DFT results

When GaNi3 in I4/mmm is calculated with HISS, the density of states within about 0.2 eV of the Fermi level is 0.440 states/eV per atom and the mean Fermi velocity is 5.087 10⁵ m/s. We ran PET-OMAD-S (machine-learned potential) on C3HfTi5 in P31m and found that its bulk modulus is 138 GPa. When AgAsCO in P21/m is calculated with HSE06+D3, the volume is 22.4 Å³ per atom. When Ga2HfSb2Ti in Imma is calculated with GGA-PBEsol, the bulk modulus is 99 GPa. When Cl2HgO2Sr2 in C2/m (-0.5% biaxial strain parallel to (001)) is calculated with GGA-PBEsol, the volume is 21.5 Å³ per atom. We ran GGA-PBEsol on AlMo in Pmma and found that its lowest optical phonon at the zone centre (negative if imaginary) is 46.98 cm⁻¹. When AuRhTe2 in R-3m is calculated with r²SCAN, the density of states within about 0.2 eV of the Fermi level is 0.140 states/eV per atom, the shear modulus (Hill average) is 20.56 GPa, the Young's modulus (Hill average) is 56.65 GPa, the elastic constant C11 is 98.08 GPa, the elastic constant C12 is 45.10 GPa and the elastic constant C13 is 59.02 GPa. We ran PET-OMAD-S (machine-learned potential) on GaAl5Sb6 in Pmm2 and found that its bulk modulus is 47 GPa. When GaIr2V in Fm-3m is calculated with GGA-PBEsol (remark: without LO-TO splitting), the top optical phonon is 233 cm⁻¹. We ran PET-OMat-S (machine-learned potential) on Cd3MgTe4 in Pmm2 (+3.6% shear deformation between [001] and [010]) and found that its energy relative to the unstrained cell is 2.570 meV/atom and its shear stress is 0.652 GPa. When Al2CV6 in Immm is calculated with LDA, the volume is 12.4 Å³ per atom. When Ce2NBi in P4/nmm is calculated with GGA-PBEsol, the net moment is 0.40 μB per atom.